crystal, space group, method, remark, result
Cs2Rb3TlF6, C2/m, DFT (r2SCAN), -, splitting of the top two valence bands 0.86 eV
SrSnIrO6, P-31c, DFT (r2SCAN), -, mean Bader charge on strontium atoms 1.71 e; mean Bader charge on tin atoms 2.54 e; mean Bader charge on iridium atoms 2.29 e; mean Bader charge on oxygen atoms -1.09 e
Ta4Nb, I4/m, DFT (r2SCAN), "metallic, and in good metals electrons carry most of the heat", carrier thermal conductivity at 300 K according to the Wiedemann–Franz law 37 W/m·K; ratio of bulk to shear moduli (K/G) 3.35; P-wave velocity VP 4.29 km s⁻¹; shear wave velocity 1.98 km s⁻¹; average sound speed v_avg 2.23 km s⁻¹; Debye temperature (ΘD) 253 K; minimum lattice thermal conductivity 0.67 W/m·K
MnNi2Ga2, P-3m1, DFT (r2SCAN), -, Mn-site Vzz 7.24 ×10²¹ V/m²; EFG asymmetry parameter η at the Mn site 0.00; absolute value of eQV_zz/h at the manganese nucleus 57.8 MHz; Mn NQR frequency ν_NQR (highest line) 17.3 MHz; Ni-site Vzz 0.60 ×10²¹ V/m²; EFG asymmetry parameter η at the Ni site 0.00
Pd4CuAl5, P4/mmm, DFT (r2SCAN), -, shortest Cu–Al distance 2.59 angstrom; shortest Pd–Al distance 2.61 angstrom
LiSr2ReN4, P2_1/m, r2SCAN shifted to the HSE06 gap, -, "refractive index nb at 589 nm 2.42; n (λ = 589 nm, E at 5° to c) 2.48; refractive index at 589 nm nearly parallel to a* 2.49"
Sc3Ir2Si4, Pnma, DFT (r2SCAN), -, shortest Ir–Si distance 2.35 angstrom; first-neighbor distance r(Si–Si) 2.40 angstrom; shortest Sc–Si distance 2.64 angstrom
NiAg3Al6, Pnnm, DFT (r2SCAN), -, Ni-site Vzz 2.06 ×10²¹ V/m²; EFG asymmetry parameter η at the Ni site 0.46; absolute value of eQV_zz/h at the nickel nucleus 8.08 MHz; Ni NQR frequency ν_NQR (highest line) 4.18 MHz
silver metasilicate (Ag2SiO3), P2_12_12_1, DFT (r2SCAN), -, Bader volume averaged over Ag sites 18.4 Å³; Bader volume averaged over Si sites 2.8 Å³; Bader volume averaged over O sites 13.6 Å³
HgCrCl2, C2/m, r2SCAN+U+rVV10, -, energy above the ground-state hull 58 meV/atom; ρ 5.32 g cm⁻³; spin-orbit-corrected formation energy per atom -0.938 eV/atom
C13H10INO4, P-1, r2SCAN+rVV10, -, N-site Vzz -7.09 ×10²¹ V/m²; EFG asymmetry parameter η at the N site 0.25; absolute value of eQV_zz/h at the nitrogen nucleus 3.50 MHz; N NQR frequency ν_NQR (highest line) 2.84 MHz; I-site Vzz 115 ×10²¹ V/m²; EFG asymmetry parameter η at the I site 0.15
C10H20MoN2O2, P-1, r2SCAN+rVV10, -, volume per atom 8.1 Å^3/atom
SrPdBr5, C2/c, hybrid DFT (HSE06), -, highest Pd on-site moment magnitude within atom-centered spheres 0.38 μ_B
HfTaCr, Imma, DFT (r2SCAN), -, mean Bader charge on hafnium atoms 1.18 e; mean Bader charge on tantalum atoms -0.67 e; mean Bader charge on chromium atoms -0.51 e
YAg4Zn, C2/m, DFT (r2SCAN), -, yttrium 4d occupation number per atom 2.3; centroid of the occupied Y 4d PDOS (EF = 0) -2.24 eV; silver 4d occupation number per atom 9.8; centroid of the occupied Ag 4d PDOS (EF = 0) -5.07 eV; zinc 3d occupation number per atom 10; centroid of the occupied Zn 3d PDOS (EF = 0) -7.72 eV
V3Mo(PO4)6, P1, r2SCAN+U shifted to the HSE06 gap, -, "n (λ = 589 nm, E at 43° to c) 2.49; refractive index at 589 nm in a direction 20° from the b axis 2.60; n (λ = 589 nm, E at 14° to a) 2.69"
Ag3PbF7, Cm, DFT (r2SCAN), -, density-of-states mass of conduction electrons 0.52 m0; conduction band effective density of states Nc at 300 K 9.4e+18 cm⁻³; energy offset of the second conduction band from the first 3.18 eV; mh* 11 m0; hole density-of-states effective mass 14 m0; effective density of states in the valence band at 300 K 1.3e+21 cm⁻³
SrCoIn5, P4/mmm, DFT (r2SCAN), -, absolute value of eQV_zz/h at the cobalt nucleus 0.768 MHz; Co NQR frequency ν_NQR (highest line) 0.164 MHz
ZrAt2Cl, Cmcm, r2SCAN+rVV10, -, color coordinate L* 50; a* value 1; CIELAB b* -15; C* 15
Rb5CuO2Te, P4/mmm, hybrid DFT (HSE06), -, calculated band gap Eg 2.19 eV
Ag2MnCl6, R-3, r2SCAN+U+rVV10, -, mh* (ab plane) 2.5 m0; mh* (∥ c) 4.7 m0
C24H16Cu2FeI4N8, P-1, r2SCAN+rVV10, -, ratio of bulk to shear moduli (K/G) 2.62; P-wave velocity VP 3.37 km s⁻¹; shear wave velocity 1.69 km s⁻¹; average sound speed v_avg 1.90 km s⁻¹; Debye temperature (ΘD) 245 K; minimum lattice thermal conductivity 0.71 W/m·K
SrNiSnGe2, I4mm, DFT (r2SCAN), -, volume per atom 20.9 Å^3/atom
Sc3TeSe, P2_1/m, DFT (r2SCAN), -, bulk modulus B 71 GPa